Crystal  Symmetry  System  Functional  Remark  Result  experiment
TiVO4  -  slab cut parallel to the (010) plane, t_film ≈ 8 Å, surface ∥ parent {100}_tet  HSE06  doubtful  electron affinity χ 4.34 eV  -
MgMo2O5  Cmcm  Cl substituting for O (next to 1 Mg and 3 Mo), 1 in 30  r²SCAN  -  mean distance between the dopant and its 4 nearest neighbours 2.523 Å  -
CdHg2SeTe2  Imm2  (100) facet, 11.3 Å thick film  r²SCAN  -  average nearest-neighbour interatomic distance 2.722 Å; slab thickness d between the centres of the outermost atoms 9.730 Å; minimum nearest-neighbour distance 2.593 Å  -
Mg4PdZn2  R-3m  (0001) facet, 14.4 Å thick film  HISS  -  work function Φ 3.38 eV  -
Mg14YSn  P-6m2  neutral H in an interstitial position, 32-atom supercell  revTPSS  -  DOS within ~0.4 eV of EF 0.484 states/eV per atom  -
CaZnAs  C2/m  -  PBEsol+D3(BJ)  doubtful: it includes the strain energy of another functional's geometry  heat of formation -0.74 eV/atom  -
B2 TiRu  -  Cu atom occupying a Ru lattice site, 1-in-16 replacement  PBEsol  -  DOS within ~0.4 eV of EF 0.385 states/eV per atom  -
Cd2SSe  R3m  neutral Cd vacancy (site 2 of 8), 48-atom cell  r²SCAN  -  calculated E_LUMO − E_HOMO 0.000 eV  -
imiterite (Ag2HgS2)  -  (010) facet, 7.9 Å thick film  HSE06  -  calculated minimum direct band gap 1.662 eV  -
FeRh5Ga4  P4/mmm  (110) facet, 8.4 Å thick film  BEEF-vdW  doubtful: it includes the strain energy of another functional's geometry  specific surface energy 1.34 J/m²  -
Ti3Pt3GeSi2  Imm2  neutral Ge vacancy, 36-atom supercell  r²SCAN  doubtful: the moment doesn't fit the electron count, so bands are partly filled on this k-mesh  M_tot per cell 0.893 Bohr magnetons; highest spin moment of any atom 0.172 Bohr magnetons  -
HfGa2  Cmmm  (100) facet, 7.9 Å thick film  PBEsol  -  work function Φ 4.28 eV  -
Ni5Ge  C2/m  (100) surface, 3.7 Å film  HISS  -  calculated band-gap energy 0.00 eV  -
Nb2Co3Cu  Ama2  (010) surface, 4.1 Å film  r²SCAN  -  average nearest-neighbour interatomic distance 2.406 Å; slab thickness d between the centres of the outermost atoms 2.676 Å; minimum nearest-neighbour distance 2.341 Å  -
TiNiCo6  Fm-3m  -  PBEsol  -  net magnetic moment μ 1.06 μB/atom  -
BiAlO3  P4mm  Ti atom occupying an Al lattice site, 1-in-8 replacement  r²SCAN  doubtful: the moment doesn't fit the electron count, so bands are partly filled on this k-mesh  M_tot per cell 0.741 Bohr magnetons; highest spin moment of any atom 0.491 Bohr magnetons  -
K2NbSnO6  Fm-3m  -  LDA  -  DOS within ~0.4 eV of EF 0.487 states/eV per atom  -
Ta3V3Si2  R32  -  HSE12s  -  DOS within ~0.4 eV of EF 0.925 states/eV per atom; max. Γ phonon freq. (computed cell) 348.2 cm⁻¹  -
Ti6Ga2C  Fm-3m  Si substituting for Ga, 1 in 8  PBEsol  -  DOS within ~0.4 eV of EF 1.068 states/eV per atom; highest spin moment of any atom 0.138 Bohr magnetons  -
HfVO4  P21/c  (001) facet, 14.6 Å thick film  r²SCAN  doubtful: the gap is so narrow that the bands may be crossed or inverted  calculated band-gap energy 0.09 eV  -
BaPdIn  P-62m  (10-10) surface, 20.1 Å film  r²SCAN  doubtful: the cells may differ in a second way, such as a distortion that only some of them made, so their differences needn't come from the stated change  specific surface energy 0.59 J/m²  -
MgAg2Cu  Fm-3m  (110) facet, 11.1 Å thick film  LDA  -  work function Φ 4.54 eV  -
ceria (CeO2)  Fm-3m  (110) surface, 9.5 Å film  mTASK  -  electron affinity χ 2.39 eV  CeO2 (Fm-3m): electron affinity 4 eV (from conduction band minimum versus vacuum)
VHfTaO6  P42nm  -  PBEsol  -  elastic stiffness constant C13 159.8 GPa; elastic stiffness constant C33 404.2 GPa; elastic stiffness constant C44 93.35 GPa; highest spin moment of any atom 1.526 Bohr magnetons; νH 0.310; longitudinal wave velocity of the polycrystalline aggregate 6.582 km s⁻¹  -